Simulation summary

Compound & Space group & Case & Method & Remark & Mean electron mass [m_e] \\
\hline
ScGaAl2N4 & P3m1 & -1.5% biaxial strain in the (0001) plane & DFT (PBEsol) & - & 1.04 \\
In$_2$AlPAs$_2$ & Cm & pressurized to 8 GPa & PBE+D3(BJ) & - & 0.09 \\
indium gallium phosphide InGa$_5$P$_6$ & Cm & - & DFT (r2SCAN) & - & 0.17 \\
LaLuAl2O6 & I-42m & - & AM05 & - & 0.73 \\
hafnium tin chloride HfSnCl$_8$ & P2 & uniaxially strained by -4.5% along [100] & DFT (PBE) & doubtful & 3.62 \\
ordered Sn$_{0.5}$Si$_{0.5}$O$_2$ & F-43m & - & RPBE & - & 0.48 \\
WMoSe$_2$Te$_2$ & P-6m2 & biaxially strained by -0.75% in the (0001) plane & rSCAN & - & 0.67 \\
Ga$_6$PAs$_5$ & P3m1 & using the Al$_6$PAs$_5$ cell parameters & PBEsol+D3(BJ) & - & 0.03 \\
CHfSiO$_6$ & P1 & biaxially strained by +1% in the (100) plane & DFT (PBEsol) & doubtful & 1.86 \\
Ruddlesden-Popper Sr$_2$SnO$_4$ & I4/mmm & biaxially strained by +2% in the (100) plane & r²SCAN+rVV10 & - & 0.36 \\
indium gallium aluminum nitride InGa$_3$Al$_2$N$_6$ & Cm & +1% (001) biaxial strain, out-of-plane dimension fixed & DFT (PBE) & - & 0.18 \\
Al$_5$P$_3$N$_2$ & R3m & - & DFT (r2SCAN) & doubtful: the gap is so narrow that the bands may be inverted & 0.21 \\